With r²SCAN+rVV10, we obtain for HfSr2S4 [P2_1/m] an electron density-of-states effective mass of 0.68 m0, a conduction-band effective DOS at room temperature of 1.4e+19 per cm³, an E_CB2 − E_CB1 of 0.40 eV, a hole mass of 1.3 m0, a DOS effective mass m*_DOS (holes) of 2.3 m0 and a hole effective density of states (Nv) at room temperature of 8.6e+19 per cm³.
Calculations on Sn3PbCl8 [Pm-3m] with r²SCAN+rVV10 yield an electron density-of-states effective mass of 1.1 m0, a conduction-band effective DOS at room temperature of 2.9e+19 per cm³, an E_CB2 − E_CB1 of 0.13 eV, a hole mass of 1.3 m0, a DOS effective mass m*_DOS (holes) of 2.6 m0 and a hole effective density of states (Nv) at room temperature of 1.1e+20 per cm³.
Calculations on Ga2AsS4 [P4/nnc] with r²SCAN yield an electron density-of-states effective mass of 9.3 m0, a conduction-band effective DOS at room temperature of 7.1e+20 per cm³, an E_CB2 − E_CB1 of 0.00 eV, a hole mass of 2.5 m0, a DOS effective mass m*_DOS (holes) of 4.1 m0 and a hole effective density of states (Nv) at room temperature of 2.1e+20 per cm³.
With r²SCAN, we obtain for Cu2CaO4 [Pmna] an electron density-of-states effective mass of 4.6 m0, a conduction-band effective DOS at room temperature of 2.5e+20 per cm³, an E_CB2 − E_CB1 of 0.00 eV, a hole mass of 3.6 m0, a DOS effective mass m*_DOS (holes) of 7.4 m0 and a hole effective density of states (Nv) at room temperature of 5.1e+20 per cm³.